DFT results

| Compound | Space group | Case | Theory | Single-grain lattice thermal conductivity κ_l (a axis, 100 nm grain) [W/(m·K)] | Single-grain lattice thermal conductivity κ_l (b axis, 100 nm grain) [W/(m·K)] | Single-grain lattice thermal conductivity κ_l (c axis, 100 nm grain) [W/(m·K)] |
|---|---|---|---|---|---|---|
| Ge2V2O7 | C2/c | at 600 K | r2SCAN+U | 2.1 | 2.4 | 2.4 |